Q: What does transition-state theory on HSE06-D3(BJ)//r2SCAN+rVV10 give for the reaction [C2H6N]* + MoO2Cl2 → Cl* + [C2H6N]MoO2Cl at a full inhibitor layer of (dimethylamino)trimethylsilane (bound by SiMe3(NMe2) → SiC3H9* + C2H6N*; 0.7 per nm²) on dried amorphous SiO<sub>2</sub> surface exposing strained Si sites (free OH density 1.4 nm⁻²) (1.45 nm² cell, gas at 10 Pa) (remark: not checked against measurements; one patch of a glass that a learned potential made; the slab has a lower form; with estimated vibrations)?
A: The log10 of the surface reaction rate constant relative to the adsorbed state, k in s⁻¹, T = 400 °C is -3.8.